DFT results

r2SCAN+rVV10 gives Ba₂NiSbN (space group #123) a barium 5p occupation number per atom of 6.0, a normalized first moment of the occupied Ba 5p projected density of states about EF of -13.70 eV, a nickel 3d occupation number per atom of 8.6, a normalized first moment of the occupied Ni 3d projected density of states about EF of -2.09 eV, an antimony 5s occupation number per atom of 1.8 and a normalized first moment of the occupied Sb 5s projected density of states about EF of -8.54 eV.

r²SCAN predicts that Zn₂Ga₁₂Al₅ (space group #12) has an aluminum 3p occupation number per atom of 1.9 and a normalized first moment of the occupied Al 3p projected density of states about EF of -4.53 eV.

r²SCAN predicts that YAl₂Ge₂ (space group #164) has a germanium 4p occupation number per atom of 3.2 and a normalized first moment of the occupied Ge 4p projected density of states about EF of -3.74 eV.

r²SCAN gives LuInF₆ (space group #225) an indium 5p occupation number per atom of 0.5, a mean energy of the filled indium 5p states measured from the valence band edge of -3.21 eV, a fluorine 2p occupation number per atom of 5.6 and a mean energy of the filled fluorine 2p states measured from the valence band edge of -1.99 eV.

r²SCAN predicts that RhSb (space group #194) has a rhodium 4d occupation number per atom of 8.5, a normalized first moment of the occupied Rh 4d projected density of states about EF of -2.86 eV, an antimony 5s occupation number per atom of 1.6, a normalized first moment of the occupied Sb 5s projected density of states about EF of -10.17 eV, an antimony 5p occupation number per atom of 3.2 and a normalized first moment of the occupied Sb 5p projected density of states about EF of -4.07 eV.

r²SCAN predicts that Li₃Al₃(PO₄)₃(OH)₂F (space group #1) has an aluminum 3p occupation number per atom of 0.7, a mean energy of the filled aluminum 3p states measured from the valence band edge of -5.17 eV, a hydrogen 1s occupation number per atom of 0.3, a mean energy of the filled hydrogen 1s states measured from the valence band edge of -5.76 eV, a phosphorus 3p occupation number per atom of 1.1 and a mean energy of the filled phosphorus 3p states measured from the valence band edge of -5.25 eV.

r2SCAN+rVV10 gives C₁₃H₁₄BN₃O (space group #1) a carbon 2p occupation number per atom of 2.8, a mean energy of the filled carbon 2p states measured from the valence band edge of -3.93 eV, a hydrogen 1s occupation number per atom of 0.7, a mean energy of the filled hydrogen 1s states measured from the valence band edge of -4.91 eV, a boron 2p occupation number per atom of 1.8 and a mean energy of the filled boron 2p states measured from the valence band edge of -5.81 eV.

r²SCAN gives BiAsO₄ (space group #141) a bismuth 6s occupation number per atom of 1.9, a mean energy of the filled bismuth 6s states measured from the valence band edge of -7.59 eV, a bismuth 6p occupation number per atom of 1.1, a mean energy of the filled bismuth 6p states measured from the valence band edge of -4.13 eV, an arsenic 4s occupation number per atom of 0.5 and a mean energy of the filled arsenic 4s states measured from the valence band edge of -8.53 eV.